| crystal | symmetry | functional | formation enthalpy [eV atom⁻¹] |
|---|---|---|---|
| monoclinic TlAsF4 | C2, #5 | SevenNet-l3i5 (machine-learned potential) | -2.11 |